a free-standing (001) film of 6 cation layers cut from polar orthorhombic (Pca21) ZrO2, polar axis c, with 1 × (OH⁻ added on the positive face and H⁺ added on the negative face) per 27 Å² cell by r²SCAN on r²SCAN+rVV10 geometries (remark: not checked against measurements; rough, as the bare film leaves this phase) -> reaction energy ΔE per +/− charge pair deposited on the surfaces of the adsorbate-free slab, with H2O as reactant (negative if downhill) -1.198 eV